Simulation summary

Mo2STe2Se (Pm) / r2SCAN-L (remark: doubtful: it includes the strain energy of another functional's geometry) / mixing energy relative to Mo$_2$STe$_3$ and Mo$_2$SSe$_3$ in the Pm structure: -33.53 meV per atom